We ran SCAN on Sr2AlBiO6 (Fm-3m) (at 6 GPa) and found that its calculated bandgap energy is 1.09 eV.
We ran PBE0 on LiCr2InF8 (I422) (no spin) and found that its calculated bandgap energy is 2.18 eV.
We ran HSE06 on 4H-SiC (P63mc) (started as P63mc (form 1)) and found that its calculated bandgap energy is 3.22 eV. Measurements on it find a band gap of 3.25 eV (4H, 300 K).
We ran B3LYP on Al2MgO4 spinel (Fd-3m, #227) and found that its calculated bandgap energy is 7.60 eV.
We ran HSE06@PBE on Ga5InS6 (Cm, #8) and found that its calculated bandgap energy is 2.37 eV.
When cubic double perovskite WZnSr2O6 (at a pressure of 8 GPa) is calculated with r2SCAN+rVV10, the calculated bandgap energy is 3.08 eV.
We ran PBEsol+U on Zn5MgS6 (P3m1, #156) (using the CdZn5S6 cell parameters) and found that its calculated bandgap energy is 2.68 eV.
When NbTaPdSe6 (Cm, #8) ((001) in-plane biaxial strain of -1.5%) is calculated with LDA, the calculated bandgap energy is 0.00 eV.
We ran PBE on TiN ((110) in-plane biaxial strain of -1%) and found that its calculated bandgap energy is 0.00 eV. In the lab, unstrained TiN (rock-salt (B1), Fm-3m) shows a band gap of 0 eV (a metal, no gap).
We ran r2SCAN on SnSi2 (I4/mmm, #139) (at a pressure of 3 GPa) and found that its calculated bandgap energy is 0.00 eV.
We ran PBE on TiCdSb2 (P3m1, #156) (using the CdZrSb2 cell parameters) and found that its calculated bandgap energy is 0.00 eV.
When SnTaS4 (P2/m, #10) is calculated with LDA, the calculated bandgap energy is 0.00 eV.